{"compound": "Sc2TiN3", "space_group": "Cmmm", "method": "PBEsol", "Debye characteristic temperature from elastic data [K]": 936.1}
{"compound": "YbLiTe₂", "space_group": "R-3m", "method": "BEEF-vdW", "Debye characteristic temperature from elastic data [K]": 196.4}
{"compound": "Mn3Si", "space_group": "Pm-3m", "method": "r2SCAN", "Debye characteristic temperature from elastic data [K]": 537.2}
{"compound": "Ru₂MgCa₂", "space_group": "Immm", "method": "r2SCAN", "Debye characteristic temperature from elastic data [K]": 314.3}